* AlAs₂B (No. 160), under biaxial strain of -0.8% in the (0001) plane: PBEsol cell parameter a 3.649 Å, lattice constant c 18.66 Å, crystal density 4.343 g/cm^3, average distance from each atom to its closest neighbor 2.174 Å, min. As–1NN distance 2.072 Å, longest As bond length in the first coordination shell 2.464 Å